{"compound": "B20 CoSi", "space_group": "P213", "method": "PET-OMat-S (machine-learned potential)", "longitudinal speed of sound in a polycrystal [km/s]": 7.485, "transverse speed of sound in a polycrystal [km/s]": 4.178, "elastic Debye temperature [K]": 625.4, "observed": "Debye temperature = 625 K (B20, from elastic constants)"}
{"compound": "Cd5SeTe4", "space_group": "R3m", "method": "MACE-MPA-0 (machine-learned potential)", "shear modulus (Hill average) [GPa]": 11.97, "Young's modulus (Hill average) [GPa]": 32.14, "elastic constant C11 [GPa]": 54.18, "elastic constant C12 [GPa]": 25.78, "elastic constant C13 [GPa]": 21.83, "elastic constant C33 [GPa]": 59.51}
{"compound": "Pt2S2SeTe", "space_group": "Cm", "system": "-1% uniaxial strain along [100]", "method": "DFT-LDA", "volume [Å³/atom]": 19.0}
{"compound": "PdAuSn8", "space_group": "C222", "method": "TPSS", "density of states within about 0.2 eV of the Fermi level [states/eV per atom]": 0.437}